Simulation summary

Task: estimate the r²SCAN result for interstitial hydrogen in low-density amorphous InGaZnO₄ (5.24 g/cm³) (defect charge -1, hydroxyl bridging Ga and In via its O, with bonds of 2.00 and 2.16 Å respectively, H to next O 1.96 Å) (remark: a learned potential made the glass; this method's wavenumbers just missed their lab check).
Answer: calculated harmonic O-H stretch frequency 3552 1/cm, d(O–H) 0.974 Å and q_Bader(H) 0.60 e

Task: estimate the RPBE//r2SCAN+rVV10 result for the reaction O-H* + Mn(EtCp)2 → O-Mn(EtCp)* + EtCpH (first ligand exchange) on α-cristobalite SiO₂(101) with single silanols (one OH per surface Si) at 4.9 per nm² (cell cross-section 1.63 nm² parallel to the surface) (remark: r2SCAN+rVV10 missed its lab check on barriers; a higher saddle may lie on the way; a spin crossing wasn't calculated; the gas's spin state is unsure).
Answer: E_TS relative to separated reactants 0.92 eV

Q: What does r2SCAN-D4/SMD//B3LYP-D4 with no outer waters give for the aqueous conversion of [V(NH3)(H2O)5]³⁺ (octahedral, triplet) to [V(NH3)(H2O)6]³⁺ (capped octahedral, triplet) (any H2O consumed or released counted as liquid water) (remark: not checked against measurements)?
A: The standard Gibbs energy change at 25 °C is 24.7 kJ/mol.

Q: What does rev-vdW-DF2 give for the reaction CO2* → CO* + O* on Mo(110) precovered with 5.3 C per nm² (1.12 nm² cell) (remark: this method missed its lab check on clean surfaces' barriers; the surface itself rearranges; the layer rearranges into a lower form than its reference; the layer has a lower arrangement that the search missed)?
A: The activation energy of the reverse reaction from the separately adsorbed products is 1.83 eV.

Task: estimate the r2SCAN on r2SCAN+rVV10 geometries result for a C atom (bonded to 2 H and 2 C; one of 2 alike) of intact adsorbed tricarbonyl(1,3-cyclohexadiene)ruthenium on Ru(0001) (clean surface) (adsorbate coverage of 0.99 per nm²) (remark: at best metastable, as a reacted form is lower).
Answer: atoms-in-molecules (AIM) charge on C in the ground state 0.06 e

Q: What does GGA-PBEsol give for Ta (Im3̄m, no. 229) (uniaxial deformation normal to the (111) planes, Poisson effect suppressed)?
A: The true axial stress σ_t under 18% tensile strain is 28.8 GPa, the true axial stress σ_t under 21% tensile strain is 31.0 GPa and the true axial stress σ_t under 24% tensile strain is 32.9 GPa.

Q: What does HSE06 + one-dimensional multiphonon theory give for La on Hf's site in monoclinic HfO2 (P21/c) (net spin 2 μB at charge +1 and 1 μB at charge 0) (remark: the same atoms are lower as another defect; the host also self-traps holes; from an extrapolated curve; near or past the s-wave limit, so it only shows fast capture; such values missed their lab check badly, and real capture can be far faster)?
A: The direct MPE hole capture cross section at 300 K (initial charge 0) is 6.6e-16 cm², the direct MPE hole capture cross section at 150 K (initial charge 0) is 1.1e-16 cm², the direct MPE hole capture cross section at 450 K (initial charge 0) is 1.7e-15 cm², the hole trapping coefficient at 300 K via direct multiphonon emission, trap charge state 0 prior to capture is 4.4e-09 cm³/s and the apparent activation energy E_σ for hole capture at charge 0, from the cross-section near 300 K is 0.07 eV.

Task: estimate the transition-state theory on r2SCAN+rVV10 result for the reaction C4H9S* → C4H8 + SH* at a full inhibitor layer of butanethiol (bound by BuSH → C4H9S* + ½ H2; 6.1 per nm²) on bare Cu(111) slab (cell footprint 1.48 nm²) (remark: this method missed its lab check on layers' densities and losses; a higher saddle may lie on the way; its electronic state is in doubt; with estimated vibrations).
Answer: common logarithm of the net per-site reaction rate in s⁻¹ at 150 °C, competition from other reactions ignored -10.6, common logarithm of the net per-site reaction rate in s⁻¹ at 250 °C, competition from other reactions ignored -6.1, common logarithm of the net per-site reaction rate in s⁻¹ at 350 °C, competition from other reactions ignored -3.0 and common logarithm of the net per-site reaction rate in s⁻¹ at 450 °C, competition from other reactions ignored -0.8

Task: estimate the PBEsol on HSE06 geometries result for the phosphorus–fluorine complex (P_N–Fᵢ) in wurtzite GaN (P6₃mc, no. 186) (charge 0, spin 1/2, about Cs symmetry, nucleus: F with 1 P at 2.07 Å, 3 Ga at 2.08 to 2.11 Å and 2 N at 2.36 Å, part of the defect, 2.07 Å from the atom with the most spin) (remark: this charge is never the stable one; in a test radical the isotropic part was over 25% off the all-electron value).
Answer: isotropic ¹⁹F hyperfine coupling constant 417 MHz and axial component b of the fluorine-19 hyperfine interaction (A∥ = a_iso + 2b) 239 MHz

Q: What does HSE06 (relaxed in HSE06) give for H interstitial in an amorphous In-Ga mixed oxide (In:Ga = 1:1 by moles of metal) (Δμ = 0 relative to ½H₂, E_F = CBM, sample 1 with 180 atoms) (remark: a learned potential made the glass; not checked against measurements; includes a lasting rearrangement of the glass)?
A: The E_form at the most stable site (OH beside 2 trapped e⁻, q = -1) is 0.24 eV.

Q: What does transition-state theory on optB88-vdW//r2SCAN+rVV10 give for the reaction MoCl5 → MoCl4* + Cl* at a full inhibitor layer of 1,2-ethanedithiol (bound by ethanedithiol → C2H4* + 2 S* + H2; 2.0 per nm²), less one molecule per cell, on bare W(110) slab (lateral cell area 1.48 nm², under 10 Pa of gas) (remark: not checked against measurements; the inhibitors move aside, over an unknown barrier; with estimated vibrations)?
A: The Arrhenius E_a of the reaction from the adsorbed state at 400 °C is 0.42 eV, the log k (base 10, k in s⁻¹) for the surface reaction from the adsorbed state at 400 °C is 10.1, the log10 of the rate constant of the reverse reaction in s⁻¹ at 400 °C is 4.3 and the log10 of the reactive sticking coefficient at 400 °C is 0.0.

Task: estimate the ωB97M(2) with measured sublimation enthalpies result for the reaction RhF6(g) + (CH3)3CNH2(g) → Rh(s) + CH3CCH(g) + HCN(g) + 6 HF(g) (remark: the same calculation in ωB97M-V missed its lab check).
Answer: reaction enthalpy ΔH at T = 298 K -5.03 eV

Task: estimate the r²SCAN result for Si migration by the interstitial mechanism in W2C (P-31m).
Answer: Bader charge of Si in the lowest-energy configuration 0.50 e, local magnetic moment on Si in the most stable configuration 0.0 Bohr magnetons, relaxation volume in the lowest-energy state 12.3 Å³, minimum Si-C distance in the ground state 1.94 Å and minimum Si-W distance in the ground state 2.39 Å

Task: estimate the PBEsol on r2SCAN geometries result for an extra La atom in fluorosilicate glass (SiOF) with 7% F (charge 0, mean over cells' lowest sites) (remark: not checked against measurements; the glass is a bond-switching model).
Answer: formation energy with μ_La = E(bulk La) 0.67 eV and formation energy with μ_La set to the energy of an isolated La atom -4.08 eV

Task: estimate the harmonic transition-state theory on RPBE//rev-vdW-DF2 result for the reaction MoO2(NH3)* → MoO(NH2)(OH)* on Mo/N-terminated β-Mo2N(001).
Answer: log10 k_fwd (s⁻¹) at 200 °C 1.1, log10 k_fwd (s⁻¹) at 300 °C 3.0, log10 k_fwd (s⁻¹) at 400 °C 4.3 and log10 of the reverse rate constant in s⁻¹ at 300 °C 8.8

Q: What does scalar-relativistic r2SCAN give for the isolated neutral F–Tc diatomic system (lowest state identified, spin-unrestricted SCF)?
A: The net number of unpaired spins at a separation of 1.1 Å is 0.00, the net number of unpaired spins at a separation of 1.2 Å is 0.00, the net number of unpaired spins at a separation of 1.3 Å is 4, the net number of unpaired spins at a separation of 1.4 Å is 4, the net number of unpaired spins at a separation of 1.5 Å is 4 and the net number of unpaired spins at a separation of 1.6 Å is 4.

Task: estimate the r2SCAN+rVV10 result for HfO₂:Ce in the polar orthorhombic phase at 6.25% cation substitution, the dopants filling adjacent (010) cation planes in turn (homogeneous switching, Pca2_1 → Pbcm → Pca2_1 with O crossing the cation planes, stress-free Hf₃₀Ce₂O₆₄ cell) (remark: this method missed its lab check; real films switch at far lower fields).
Answer: homogeneous-switching coercive field from the path's steepest slope, forward 16.9 MV/cm and ideal coercive field from the steepest point of the switching energy profile, backward 16.9 MV/cm

Task: estimate the BEEF-vdW on rev-vdW-DF2 geometries result for an ordered monolayer of the sulfonic acid C6H6O3S (R-SO3H → RSO3* + H*, R = phenyl, H* on a surface anion) on unmodified WO₃(001) in the monoclinic phase (remark: this kind of calculation missed its lab check; at one density or more, protons moved, so the layer isn't quite the equation's product).
Answer: energetically most favourable coverage on a per-molecule basis, of 1.84 and 3.69 1.84 molecules/nm²

Task: estimate the LDA on r2SCAN+rVV10 geometries result for Al substituting for Hf paired with an O vacancy at the 180° domain wall on (010) in polar orthorhombic (Pca2₁) Hf₀.₅Zr₀.₅O₂ (tetragonal distortion in antiphase across a Pbca-like boundary, polar layers not offset, cation planes alternating along the c axis, net charge +1, pair at nonpolar parent coordinates (0, 0, 0) and (-0.25, -0.25, 0.25), O site of coordination number 3, 53 Å² of boundary per pair, boundary motion with O traversing the cation plane) (remark: not checked against measurements).
Answer: pristine-wall migration barrier for the same area of wall 0.766 eV

Task: estimate the ωB97M-V//r2SCAN+rVV10 result for the reaction O-[C4H12NSi]* + HfCl4 → O-HfCl3* + [C4H12NSi]Cl at a full inhibitor layer of bis(dimethylamino)dimethylsilane (bound by SiMe2(NMe2)2 + H* → SiC4H12N* + C2H7N; 1.8 per nm²) on OH-terminated amorphous Al₂O₃ (7.2 OH nm⁻²) (cell footprint 1.11 nm²) (remark: not checked against measurements; one patch of a glass that a learned potential made; the separated products may be too high; the slab has a lower form).
Answer: ΔE_r for non-interacting reactants going to non-interacting products -0.70 eV

Q: What does ωB97X-D3(BJ) give for gaseous Ru(CO)3⁺ (doublet, cation of: tricarbonylruthenium)?
A: The shortest Ru–C bond length (central atom to ligand) is 1.864 Å, the longest Ru–C distance from the central atom to a ligand is 2.011 Å, the C-Ru-C bond angle (min.) is 89 ° and the largest carbon–ruthenium–carbon bond angle is 178 °.

Q: What does r2SCAN+rVV10 give for Mg/Ti co-substituted wurtzite Al₀.₆₇Sc₀.₃₃N with cation-site fractions of 8.33% Mg and 8.33% Ti (stress-free, Al₂₄Sc₁₆Ti₄Mg₄N₄₈ SQS supercell, one configuration) (remark: this method missed its lab check; functionals disagree widely)?
A: The thickness-mode electromechanical coupling coefficient kt² is 35.1 %.

Q: What does ωB97M-V/C-PCM//B3LYP-D4 give for the aqueous reaction HBr + In(OH)2(PH2)(H2O) → PH3 + InBr(OH)2(H2O) (undissociated molecules at 1 mol/L in pure water, no explicit solvent) (remark: checked against only a few measurements)?
A: The reaction Gibbs energy Δ_rG at 25 °C is -78.9 kJ/mol.

Task: estimate the r2SCAN+rVV10 result for a Cl atom (in Cl2HSi; bonded to Si, and to Ni of the surface) of reacted SiHCl3 (split into Cl2HSi (on Ni and Si) and Cl (on Si)) on bare (010) surface of NiSi (space group Pnma, b < a and b < c) (adsorbate coverage of 0.89 per nm²) (remark: the thin slab distorts; the surface is metastable, as it has a lower form; other products may be lower).
Answer: r(Cl-Si) 2.14 Å, Cl–Ni bond length to the surface 2.45 Å and vertical position with respect to the top non-H surface atom prior to adsorption 2.5 Å